Calculated properties

r2SCAN run on amorphous In-Ga-Zn oxide (In:Ga:Zn = 1:1:4), In atom (bonded to 6 O; to 5 O without the defect; 2.79 Å from the defect) at interstitial H (charge -1; as a hydroxyl; nearest metals Zn at 2.3 Å, In at 2.6 Å, Ga at 2.7 Å, In at 2.8 Å and Ga at 2.8 Å) (remark: not checked against measurements; a learned potential made the glass; it may ionize in a larger cell; metals trap two of the electrons, and in HSE06 such forms are almost never as stable as charge +1; without the cell's charged background, about 0.2 eV higher per unit of positive charge; with the core hole its sign may differ) finished: initial-state contribution to the In 1s binding energy shift from the average over In atoms in the defect-free film = 0.56 eV, initial-state In 1s core-level binding energy shift relative to the same atom in the defect-free structure = 0.15 eV
PBE0-D3(BJ) run on the gas-phase reaction V(NEtMe)4 + H2O → V(NEtMe)3(OH) + HNEtMe finished: absolute wavenumber of the transition state's imaginary normal mode = 656 cm-1, internuclear distance of the partially broken O-H bond in the activated complex = 1.135 Å, internuclear distance of the partially broken V-N bond in the activated complex = 2.063 Å, RTS(N-H) for bond formation = 1.348 Å, RTS(V-O) for bond formation = 2.238 Å
r2SCAN+rVV10 run on one Mn atom on free-standing monolayer 1T-SnS2 with one S vacancy in the upper face (remark: this method missed its lab check) finished: ETS − E_free atom for penetration through the sheet = -2.34 eV, energy at the through-sheet saddle point with respect to bulk manganese = 1.11 eV, relative energy of the pass-through transition state (zero: adatom on pristine sheet) = 0.94 eV
rev-vdW-DF2 on r2SCAN+rVV10 geometries run on unsupported single-layer h-BN containing one N monovacancy (V_N) with a single C atom on it, the relaxed defect's two sides differ, and one is called the upper, where it lands from below finished: total magnetic moment μ_tot (spin contribution) = 1 μB
PBEsol run on hcp Co (space group P63/mmc, #194), substitutional vanadium atom (remark: the same calculation in RPBE missed its lab check) finished: defect relaxation volume = 0.6 Å^3, slope of the defect formation energy versus biaxial strain in the (001) plane (tensile positive) = -26 meV/%, strain derivative of the defect formation energy under uniaxial tension along [100] = -7 meV/%
r2SCAN+rVV10 run on hydroxylated monoclinic HfO2 (-111) facet with 2.3 terminal OH and 2.3 μ-OH groups per nm², N atom (in C10H31N5Ta; bonded to 2 C and Ta; one of 4 alike) of reacted Ta(NMe2)5 (turned into C10H31N5Ta (with H from the slab, on Hf and O)), surface concentration Γ = 0.76 nm⁻² (remark: other products may be lower) finished: length of the N–C bond = 1.45 Å, length of the N–Ta bond = 2.06 Å, vertical position with respect to the top non-H surface atom prior to adsorption = 2.4 Å
PBE0-D3(BJ)//ωB97X-D3(BJ) run on the gas-phase dissociative ionization e⁻ + GaMeEt → GaMe + C2H5⁺ + 2 e⁻ (remark: not checked against measurements) finished: thermochemical threshold Eth(0 K) = 9.39 eV
PBE0-D3(BJ)/SMD//B3LYP-D4 with no outer waters run on the aqueous conversion of [Ce(C2HO4)(H2O)7]²⁺ (capped square antiprismatic, doublet, ligand bound by 2 carboxyl O, protonated at carboxyl O) to [Ce(C2HO4)(H2O)6]²⁺ (dodecahedral, doublet, ligand bound by 2 carboxyl O, protonated at carboxyl O), balanced by liquid water; ligand, in any protonation state: oxalate (remark: not checked against measurements) finished: standard free energy change ΔG° at 25 °C = -10.5 kJ mol⁻¹